First-principles data

a Si dangling bond (backed by three O) near the interface of SiO2 on Si(001) (model 4) (3.3 Å into the amorphous SiO2 from interface 1, total charge 0, reaction: Si• + H2 → Si-H + H) was studied in RPBE (remark: one path at one site in one model; the same calculation in HSE06 missed its lab check), where its IS energy referenced to the separated reactants, neutral dangling bond and gas-phase H2 equals 0.31 eV, its transition-state energy relative to the isolated neutral dangling bond and gas-phase H2 equals 0.93 eV and its ΔE_rxn (separated reactants → separated products) equals 0.55 eV.

Within RPBE, a Si DB with three O nearest neighbours near the interface of SiO2/4H-SiC, polar faces (4.6 Å into the amorphous SiO2 from interface 1, the Si face, (0001), of 4H-SiC against SiO2, total charge 0, reaction: Si• + H2 → Si-H + H) (remark: one path at one site in one model; the same calculation in HSE06 missed its lab check) is found to have an IS energy referenced to the separated reactants, neutral dangling bond and gas-phase H2 of 0.15 eV, a transition-state energy relative to the isolated neutral dangling bond and gas-phase H2 of 0.72 eV, an energy change from the isolated neutral dangling bond and gaseous H2 to the final state of 0.66 eV and a ΔE_rxn (separated reactants → separated products) of 0.53 eV.

Within HISS, a Ge dangling bond (backed by two Ge and one O) near the interface of SiO2 on Ge(001) (0.6 Å into the Ge from interface 1, total charge 0, reaction: Ge• + H2 → Ge-H + H) (remark: one path at one site in one model; the released atom ends up bonded, not free; not checked against measurements) is found to have an IS energy referenced to the separated reactants, neutral dangling bond and gas-phase H2 of 0.12 eV, a transition-state energy relative to the isolated neutral dangling bond and gas-phase H2 of 1.15 eV and a ΔE_rxn (separated reactants → separated products) of 1.28 eV.

a Si dangling bond (backed by two Si and one O) near the interface of Hf0.5Zr0.5O2/SiO2 on Si(001) (0.5 Å into the Si from interface 4, the lower (001) face of Si against SiO2, total charge 0, reaction: Si• + H2 → Si-H + H) was studied in HISS (remark: one path at one site in one model; the released atom ends up bonded, not free; the same calculation in HSE06 missed its lab check), where its IS energy referenced to the separated reactants, neutral dangling bond and gas-phase H2 equals -0.14 eV, its transition-state energy relative to the isolated neutral dangling bond and gas-phase H2 equals 0.85 eV, its energy change from the isolated neutral dangling bond and gaseous H2 to the final state equals -0.62 eV and its ΔE_rxn (separated reactants → separated products) equals 0.82 eV.